First-principles data

With GGA-PBE, we obtain for a (11-20)-oriented surface of SrGeTeS6 (space group P312) (12.7 Å film) (remark: doubtful: the cells may differ in a second way, such as a distortion that only some of them made, so their differences needn't come from the stated change) a mean nearest-neighbor separation of 2.273 Å, a slab thickness between the outermost nuclei of 13.23 Å and a shortest interatomic contact of 2.024 Å.